Calculated properties

cubic cobalt silicide CoSi2 [Fm-3m], solute Hf atoms, chemical-potential range limited by precipitation of the pure elements or by vacancies forming spontaneously, without other compounds as competing phases; r2SCAN (remark: this method missed its lab check; this route is in doubt); Q (V_Co mechanism, equilibrium, Co-rich, from the most stable site) 6.63 eV; activation energy for Co-vacancy-mediated diffusion at equilibrium under Si-rich conditions, referenced to the most stable site 3.56 eV